First-principles data

zinc-blende indium phosphide (space group F-43m), interstitial S atom | the study of a defect (r²SCAN, against HSE06's band edges) | ΔE<sub>f</sub> of the defect at midgap under optimal growth conditions for its formation 2.04 eV